First-principles data

| compound | space group | system | theory | E_surf [J/m2] |
|---|---|---|---|---|
| monoclinic MnSiO₃ (010) surface | P2₁/c, No. 14 | - | r2SCAN+U | 0.9 |
| rhombohedral InSnTe₂ (0001) surface | R3̄m, No. 166 | - | r2SCAN+rVV10 | 0.4 |
| ThMgAu2 | Fm-3m | (211) surface | r2SCAN meta-GGA | 1.2 |
| orthorhombic W₃Cr₅ (010) surface | Amm2, No. 38 | NSP calculation | DFT (PBEsol) | 3.4 |
| In5Se8 | F-43m | (110) surface | r2SCAN+rVV10 | 0.3 |
| wurtzite HgTe (112̄0) surface | - | - | r2SCAN+rVV10 | 0.2 |
| triclinic Zr₃Mn₂Ni₄ (12̄0) surface | P1̄, No. 2 | - | r2SCAN meta-GGA | 2.1 |
| tetragonal TiGaAl₂ (111) surface | P4/mmm, No. 123 | - | r2SCAN meta-GGA | 0.9 |
| hexagonal LaCo₄B (112̄0) surface | P6/mmm, No. 191 | - | r2SCAN meta-GGA | 1.8 |
| orthorhombic Hf₄RhCu (131) surface | Cmmm, No. 65 | - | r2SCAN+rVV10 | 2.1 |
| monoclinic Sr₂Cu(BO₃)₂ (001) surface | P2₁/c, No. 14 | - | r2SCAN+U | 0.8 |
| monoclinic CsAg₂BiS₃ (210) surface | P2₁/c, No. 14 | - | r2SCAN meta-GGA | 0.2 |